Calculated properties

crystal, space group, case, theory, remark, calculated band gap [eV], experiment
ferrous selenide, P4/nmm, on the lattice of FeTe, rVV10, -, 0.00, -
ordered GeS0.375Se0.625, P2/m, -, HSEsol, "doubtful: the step to a band edge, which was taken from another method's bands, may not hold here", 0.00, -
rock-salt baria, Fm-3m, -, LDA, -, 1.74, band gap 4.0 eV (rocksalt)
BaSrHf2O6, P4/mmm, -, HSE06@PBE, -, 5.41, -
ScFeLa2O6, P4/mmm, at 10 GPa, HSE, -, 0.00, -
ZrAl2CaO6, R32, at 4.5 GPa, HSE06@PBE, -, 5.74, -
cubic strontium titanium oxide, -, +1% biaxial strain in the (111) plane, GW (G0W0 from LDA), -, 3.17, unstrained SrTiO3 (Pm-3m): band gap 3.2 eV (bulk)
ordered Hf0.5Zr0.25Ti0.25O2, P2, +0.8% uniaxial strain along [001], GGA-PBE, -, 2.99, -
ordered In0.5Ga0.25Al0.25As, Pmm2, +1.5% biaxial strain in the (100) plane, GGA-PBEsol, -, 0.00, -
TiRb4Se4, P-43m, on the lattice of Cs4TiSe4, HSE, -, 3.21, -
In4TeSeS2, P3m1, -, PBE+D3(BJ), doubtful: the gap is so narrow that the bands may be crossed or inverted, 0.05, -
GaInO3, R3c, -, HSE06@PBE, -, 3.30, "GaInO3 (β-Ga2O3 type, C2/m): band gap 3.3 eV (approximate)"